Calculations on BaSrTi2O6 in P4mm with r²SCANh yield an electronic permittivity of 5.12, a lowest optical vibration at Γ of -86 cm⁻¹ and a highest vibration at Γ, with the longitudinal shift of 836 cm⁻¹. Experimentally, Ba0.5Sr0.5TiO3 (alloy, Pm-3m) has an electronic permittivity of 5.72 (298 K, square of refractive index, film deposited at 40% OMR, refractive index squared).

Calculations on trigonal CsCu3O2 in P-3m1, #164 with r²SCAN yield an electronic permittivity of 4.50, a lowest optical vibration at Γ of 44 cm⁻¹, a highest vibration at Γ, with the longitudinal shift of 638 cm⁻¹, a lowest polar vibration of 44 cm⁻¹ and a static birefringence of 0.89.

Calculations on clinoenstatite-type magnesium metagermanate with r²SCAN yield an electronic permittivity of 3.17, a lowest optical vibration at Γ of 120 cm⁻¹, a highest vibration at Γ, with the longitudinal shift of 900 cm⁻¹ and a mean frequency of the polar vibrations of 334 cm⁻¹.

With r²SCAN, we obtain for rhombohedral gallium(II) sulfide in R-3m, #166 an electronic permittivity of 5.82. In the lab, GaS (hexagonal, P63/mmc) shows an electronic permittivity of 6.7 (in the basal plane).

With r²SCAN, we obtain for orthorhombic Nd2MgO4 in Pnma, #62 an electronic permittivity of 4.15, a lowest optical vibration at Γ of 37 cm⁻¹, a highest vibration at Γ, with the longitudinal shift of 695 cm⁻¹ and a mean frequency of the polar vibrations of 119 cm⁻¹.

With HSE06, on the structure from r²SCAN+U, we obtain for orthorhombic lithium nickel silicate in Pmn21, #31 an electronic permittivity of 2.94.

With HSE06, on the structure from r²SCAN, we obtain for tetragonal Ag2MnSnS4 in I-4, #82 an electronic permittivity of 5.82.

Calculations on NiMnSc2O6 in P21/c with HSE06, on the structure from r²SCAN+U yield an electronic permittivity of 5.52.

Calculations on cubic hafnium oxysulfide in P213, #198 with r²SCANh yield an electronic permittivity of 6.23, a lowest optical vibration at Γ of 109 cm⁻¹ and a highest vibration at Γ, with the longitudinal shift of 641 cm⁻¹.

With PBEsol+U, on the structure from r²SCAN+U, we obtain for orthorhombic Ra2MnTiO5 in Ima2, #46 an electronic permittivity of 5.30.

Calculations on GaGeO3 in P-31m with HSE yield an electronic permittivity of 3.53, a lowest optical vibration at Γ of 143 cm⁻¹ and a highest vibration at Γ, with the longitudinal shift of 811 cm⁻¹.

With GGA-PBEsol, we obtain for lanthanum hafnium oxide pyrochlore an electronic permittivity of 4.71, a lowest optical vibration at Γ of 53 cm⁻¹, a highest vibration at Γ, with the longitudinal shift of 747 cm⁻¹ and a mean frequency of the polar vibrations of 169 cm⁻¹.

With r²SCAN0, we obtain for MgGaF5 in P1 an electronic permittivity of 1.94, a lowest optical vibration at Γ of 54 cm⁻¹ and a highest vibration at Γ, with the longitudinal shift of 754 cm⁻¹.

Calculations on orthorhombic YWO4 in Cmmm, #65 with HSE06, on the structure from r²SCAN+U yield an electronic permittivity of 4.47.

With r²SCAN, we obtain for chalcopyrite magnesium silicon arsenide an electronic permittivity of 8.66.

With HSE06, on the structure from r²SCAN+U, we obtain for Ag2NiMnO4 in P2/c an electronic permittivity of 6.92.

With HSE06, on the structure from r²SCAN+U, we obtain for triclinic copper metavanadate in P-1, #2 an electronic permittivity of 4.53.

With r²SCANh, we obtain for nordenskiöldine (CaSn(BO3)2) an electronic permittivity of 3.00, a lowest optical vibration at Γ of 174 cm⁻¹ and a highest vibration at Γ, with the longitudinal shift of 1418 cm⁻¹.

With r²SCAN, we obtain for hexagonal Ca3GaN3 in P63/m, #176 an electronic permittivity of 5.83, a lowest optical vibration at Γ of 135 cm⁻¹, a highest vibration at Γ, with the longitudinal shift of 672 cm⁻¹, a lowest polar vibration of 176 cm⁻¹ and a static birefringence of 0.

Calculations on Cu2MgSiTeSe3 in Cm with r²SCAN yield an electronic permittivity of 7.74, a lowest optical vibration at Γ of 57 cm⁻¹, a highest vibration at Γ, with the longitudinal shift of 414 cm⁻¹ and a polar coupling factor 1/ε∞ − 1/ε0 of 0.0270.

With r²SCANh, we obtain for rhombohedral Sr6ScAl(BO3)6 in R-3, #148 an electronic permittivity of 2.99, a lowest optical vibration at Γ of 106 cm⁻¹ and a highest vibration at Γ, with the longitudinal shift of 1378 cm⁻¹.

With r²SCAN, we obtain for stannite-type CuZn2InS4 an electronic permittivity of 6.57, a lowest optical vibration at Γ of 83 cm⁻¹, a highest vibration at Γ, with the longitudinal shift of 352 cm⁻¹ and a mean frequency of the polar vibrations of 232 cm⁻¹.

Calculations on tetragonal Ga3AlP4 in I-42m, #121 with r²SCAN yield an electronic permittivity of 8.79.

Calculations on monoclinic AgZn2BO4 in Pc, #7 with r²SCANh yield an electronic permittivity of 4.00, a lowest optical vibration at Γ of 65 cm⁻¹ and a highest vibration at Γ, with the longitudinal shift of 1012 cm⁻¹.